PdP2O6 in Pmna by r2SCAN → calculated density 3.59 g cm⁻³, formation energy ΔE_cp relative to the most competing phases -44 meV/atom, atomisation energy per atom 4.97 eV per atom